First-principles data

Task: estimate the harmonic transition-state theory on r2SCAN+rVV10//rev-vdW-DF2 result for the reaction Ru(dmpd)2* → Ru(dmpd)* + dmpd* on Ru(0001) precovered with 1.3 dmpd per nm² (1.59 nm² cell, dmpd: 2,4-dimethylpentadienyl) (remark: the same calculation in rev-vdW-DF2 missed its lab check on clean surfaces' barriers; any barrier to entering the layer is left out; the saddle is mainly another motion than the bond's breaking; may be too fast, as any rise to the separated fragments isn't counted).
Answer: log10 of the reactive sticking coefficient at 300 °C, neglecting site blocking by the layer -1.8

Q: What does harmonic transition-state theory on RPBE//rev-vdW-DF2 give for the bond scission step CoCl2* → CoCl* + Cl* on the Al/Co-terminated (110) facet of CoAl decorated with Al adatoms at 14.3 nm⁻² (0.91 nm² cell)?
A: The log10 of the reactive sticking probability at 300 °C is 0.0.